compound; space group; theory; net magnetic moment [μB per atom]
CsHfO2F; P4/mmm; r²SCAN+rVV10; 0.00
Cs₂AgSbTe₄; Fddd, no. 70; r2SCAN; 0.00
GdNi14O16; P4/mmm; r²SCAN+U; 0.19
Ba4SrO5; I4/m; r2SCAN; 0.00